Simulation summary

When a single gas-phase pair of neutral Kr and Rb atoms (lowest electronic state found, spin-unrestricted) is calculated with scalar-relativistic ωB97M-V (remark: unlike r2SCAN's), the net number of unpaired electrons at 1.2 Å is 1 and the net number of unpaired electrons at 1.3 Å is 1.